Calculated properties

[ωB97M-V/C-PCM//B3LYP-D4] aqueous-phase reaction between H₂O and ZrF₃(OSi(OH)₃) producing Si(OH)₄ and ZrF₃(OH), undissociated molecules at 1 mol/L in pure water, no explicit solvent (remark: checked against only a few measurements): reaction free energy at 25 °C = 1.3 kJ mol⁻¹
[DD-PBE0 on HSE06 geometries] m-ZrO₂, sulfur-on-oxygen substitution (SO), charge -1, spin 1/2, on the O site with 3 Zr at a mean 2.09 Å, about C1 symmetry, nucleus: Zr with 7 O at 2.06 to 2.30 Å, 5.63 Å from the atom with the most spin: Voronoi spin population of the atom = 0.005 electrons
[B2GP-PLYP-D3(BJ)//ωB97X-D3(BJ)] acac⁻ formation by DEA to gaseous PtF(acac), with PtF as the neutral co-fragment, acac: acetylacetonato (remark: not checked against measurements): 0 K thermochemical limit for the reaction = 1.13 eV
[DFT (r2SCAN)] V_O–F complex near the m-HfO₂(001)/a-SiO₂ interface, 0.8 Å into the monoclinic HfO2 from interface 2 (remark: one site in one model; a lower state of another sort isn't counted; not checked against measurements): binding energy (positive if bound) relative to interstitial F 3.4 Å into the monoclinic HfO2 (Fermi level at the VBM of monoclinic HfO2) = 4.04 eV, binding energy (positive if bound) relative to interstitial F 3.4 Å into the monoclinic HfO2 (Fermi level at mid-gap of monoclinic HfO2) = 4.04 eV
[DD-RSH-CAM] GaAlSb2 [P-4m2], interstitial P, an ordered alloy (remark: a lower state may be missing; spin-orbit coupling matters here, and is left out; a charge may not be stable; this method missed its lab check): (+1/0) donor level above the valence band = 0.45 eV, donor ionization energy (+1/0) = 0.71 eV, acceptor ionization energy (0/-1) = 0.48 eV, (0/-1) acceptor level below the conduction band = 0.68 eV
[hybrid DFT (HSE06)] baddeleyite-type hafnium(IV) oxide, Tc substitutional on Hf, charge +2, spin 1/2, about C1 symmetry, nucleus: O with 1 Tc at 1.82 Å and 2 Hf at 2.24 to 2.25 Å, 1.82 Å from the atom with the most spin: ¹⁷O principal hyperfine coupling constant (smallest in magnitude) = 6.64 MHz, ¹⁷O principal hyperfine coupling constant (middle by magnitude) = 21.1 MHz, ¹⁷O principal hyperfine coupling constant (largest in magnitude) = -22.4 MHz, core-polarisation term of the isotropic ¹⁷O HFCC = 1.19 MHz
[r2SCAN+rVV10] bilayer of H-WSeTe (Se-W-Te from the bottom) in AbA BcB stacking, sites lettered from the bottom, anions in capitals (remark: not checked against measurements): calculated E_g = 0.89 eV
[HISS] diamond cubic Si [Fd-3m], Te on Si's site next to Te on Si's site, net spin 0 μB at charge +2 and 1 μB at charge +1 (remark: it has rearranged away from the named sites; such values missed their lab check): classical (Franck-Condon) emission energy for radiative electron capture at charge +2 = 0.30 eV, vertical optical ionization energy, electron to the conduction band, initial charge state +1 = 0.36 eV, classical (Franck-Condon) emission energy for radiative hole capture at charge +1 = 1.06 eV, vertical optical transition energy for hole ionization at q = +2 = 1.12 eV